DFT results

Task: estimate the r2SCAN result for rock-salt YN in Fm-3m.
Answer: ρ 5.83 g/cc, decomposition energy (negative if stable) -334 meV/atom and atomisation energy per atom 6.41 eV/atom
Measurements on it find a density of 5.9 g/cm³ and a cohesive energy of 1197 kJ/mol (heats of formation).

Q: What does r2SCAN+rVV10 give for AlN (10-10) with a hexagonal BN (0001) overlayer?
A: The interfacial work of separation is 0.521 J/m², the shortest film–substrate distance is 1.64 angstrom and the interface dipole Δ is -0.0889 eV.

Q: What does r2SCAN+rVV10 with HSE06 band edges give for Mg (0001)/B$_6$O (0001) (remark: this method failed a lab check: a barrier's change between two metals on one substrate)?
A: The n-type SBH is 0.0290 eV and the p-type SBH is 2.77 eV.

Q: What does r2SCAN+rVV10 with HSE06 band edges give for SnF$_4$ (001) deposited on BaSnO$_3$ (100)?
A: The valence band lineup (SnF$_4$ measured from BaSnO$_3$) is -4.27 eV and the conduction band lineup (SnF$_4$ measured from BaSnO$_3$) is -1.32 eV.

Q: What does r2SCAN+rVV10 give for Pnma LaRhO3(110) on P63/mmc MoSe2(0001)?
A: The interfacial work of separation is 0.717 J/m², the shortest film–substrate distance is 2.45 angstrom and the interface dipole Δ is -0.346 eV.

Q: What does r2SCAN+rVV10 with HSE06 band edges give for ZnSnF$_6$ (01-12) deposited on AgCoO$_2$ (0001)?
A: The valence band lineup (ZnSnF$_6$ measured from AgCoO$_2$) is -4.55 eV and the conduction band lineup (ZnSnF$_6$ measured from AgCoO$_2$) is -1.02 eV.

Q: What does r2SCAN+rVV10 give for Pb(001) on Ta2C(01−12) (anti-CdI2 structure)?
A: The interfacial work of separation is 2.20 J/m², the metal–substrate work of adhesion W$_a$ (not exceeding 2σ_metal) is 0.933 J/m², the Young's contact angle is 0 ° and the interface distance d$_{int}$ is 1.92 angstrom.

Task: estimate the r2SCAN result for the tetragonal CaIr$_2$Zr$_2$(001) surface in I4/mmm.
Answer: surface formation energy 1.3 J/m²

Task: estimate the r2SCAN+rVV10 with HSE06 band edges result for Pmn21 Cu2ZnSiS4(010) on Fdd2 Sr3As4(010).
Answer: valence band lineup (Cu$_2$ZnSiS$_4$ measured from Sr$_3$As$_4$) -1.24 eV and conduction band lineup (Cu$_2$ZnSiS$_4$ measured from Sr$_3$As$_4$) 0.330 eV

Q: What does r2SCAN+rVV10 give for Ni (100) with a Mo$_2$C (111) overlayer?
A: The interfacial work of separation is 4.64 J/m², the shortest film–substrate distance is 2.01 angstrom and the V$_{CPD}$ is -0.879 eV.

Q: What does HSE06 with spin–orbit coupling give for the AlGaN (18.75% Al)/AlGaN (12.5% Al) heterojunction (substrate: Al$_{0.1875}$Ga$_{0.8125}$N(10−10)) (remark: this method failed a lab check: barrier for holes)?
A: The valence band lineup (Al$_{0.1875}$Ga$_{0.8125}$N measured from Al$_{0.125}$Ga$_{0.875}$N) is -0.0265 eV.

Q: What does r2SCAN+rVV10 with HSE06 band edges give for MoSeTe on MoTeSe (remark: this method failed a lab check: barrier for holes)?
A: The valence band lineup (MoTeSe measured from MoSeTe) is -0.683 eV.

Task: estimate the r2SCAN+rVV10 result for monolayer Mo$_{0.25}$W$_{0.75}$S$_2$ stacked on monolayer MoTe$_2$.
Answer: interfacial binding energy (E$_b$) 17.5 meV/Å², vertical distance between the layers 3.66 angstrom and interface dipole Δ 0.0769 eV

Task: estimate the r2SCAN+rVV10 with HSE06 band edges result for a TiN (100) contact to 1L ZrSe$_3$ (remark: the sheet didn't stay whole; this method failed a lab check: a barrier's change between two contacts, against spectra).
Answer: n-type SBH 0.332 eV and p-type SBH 0.892 eV

Task: estimate the r2SCAN+rVV10 with HSE06 band edges result for NaF (100) deposited on BaSnO$_3$ (100).
Answer: valence band lineup (NaF measured from BaSnO$_3$) -2.62 eV and conduction band lineup (NaF measured from BaSnO$_3$) 3.63 eV

Q: What does r2SCAN+rVV10 give for F-43m BeSe(110) on P-3m1 ZrSe2(0001)?
A: The interfacial work of separation is 0.210 J/m², the shortest film–substrate distance is 3.42 angstrom and the interface dipole Δ is -0.0943 eV.

Task: estimate the r2SCAN+rVV10 result for AgScO$_2$ (0001) with a Re (0001) overlayer (remark: this method failed a lab check: work of separation).
Answer: interfacial work of separation 2.18 J/m²

Task: estimate the r2SCAN+rVV10 result for LaOI on WSe2.
Answer: interfacial binding energy (E$_b$) 12.9 meV/Å², vertical distance between the layers 3.70 angstrom and interface dipole Δ -0.0642 eV

Q: What does r2SCAN+rVV10 with HSE06 band edges give for a Re (0001) contact to 1L HfSe$_2$ (remark: this method failed a lab check: a barrier's change between two contacts, against spectra)?
A: The n-type SBH is 0.216 eV and the p-type SBH is 0.920 eV.

Task: estimate the r2SCAN+rVV10 result for AgAlSe$_2$ (101) with a CoSi$_2$ (110) overlayer (remark: this method failed a lab check: work of separation).
Answer: interfacial work of separation 1.25 J/m²

Q: What does r2SCAN+rVV10 with HSE06 band edges give for a Sb (0001)/LaScO$_3$ (100) stack?
A: The n-type SBH is 3.30 eV.

Task: estimate the r2SCAN+rVV10 with HSE06 band edges result for C2/m AlWO4(20-1) on P42/mnm GeO2(110).
Answer: valence band lineup (AlWO$_4$ measured from GeO$_2$) 0.918 eV and conduction band lineup (AlWO$_4$ measured from GeO$_2$) -0.502 eV

Q: What does r2SCAN+rVV10 give for CrO$_2$ (110) with a TiN (100) overlayer?
A: The interfacial work of separation is 2.88 J/m², the shortest film–substrate distance is 1.77 angstrom and the V$_{CPD}$ is -3.19 eV.

Task: estimate the r2SCAN+rVV10 result for Im-3m Ta(110) on P6322 CaTa4O11(11-20).
Answer: shortest film–substrate distance 1.99 angstrom

Q: What does r2SCAN+rVV10 give for Sb$_2$AsS$_2$ (20-1) with a Zn (0001) overlayer (remark: this method failed a lab check: work of separation)?
A: The interfacial work of separation is 0.587 J/m².

Q: What does r2SCAN+rVV10 give for P21/m TiS3(001) on P2/c InNbO4(010)?
A: The interfacial work of separation is 0.371 J/m², the shortest film–substrate distance is 2.99 angstrom and the interface dipole Δ is -0.545 eV.

Task: estimate the r2SCAN+rVV10 with HSE06 band edges result for SrCaGe (001) deposited on InP (111)B.
Answer: valence band lineup (SrCaGe measured from InP) 0.876 eV and conduction band lineup (SrCaGe measured from InP) 0.350 eV

Q: What does r2SCAN+rVV10 give for ThOTe (001) with a Zr$_3$O (0001) overlayer (remark: this method failed a lab check: work of separation)?
A: The interfacial work of separation is 1.95 J/m².

Task: estimate the r2SCAN+rVV10 result for InAs (110) with a GaSb (110) overlayer.
Answer: interfacial work of separation 1.39 J/m², shortest film–substrate distance 2.45 angstrom and interface dipole Δ -0.00473 eV

Q: What does r2SCAN+rVV10 give for I4/mmm Sr2ZnN2(110) on I-42d CuGaSe2(101)?
A: The interfacial work of separation is 1.46 J/m², the shortest film–substrate distance is 1.95 angstrom and the interface dipole Δ is -2.19 eV.

Task: estimate the r2SCAN+rVV10 with HSE06 band edges result for Fm-3m Cu(110) on Pa-3 ZnSe2(110) (remark: this method failed a lab check: a barrier's change between two metals on one substrate).
Answer: n-type SBH 1.16 eV and p-type SBH 0.495 eV

Task: estimate the r2SCAN+rVV10 with HSE06 band edges result for MgBe$_2$N$_2$ (0001) deposited on InSb (111)B, coincidence cell 2.
Answer: valence band lineup (MgBe$_2$N$_2$ measured from InSb) -1.83 eV and conduction band lineup (MgBe$_2$N$_2$ measured from InSb) 3.51 eV